When hexagonal tungsten arsenide WAs2 in P63/mmc is calculated with r2SCAN (remark: without LO-TO splitting), the highest zone-center phonon is 334 cm-1.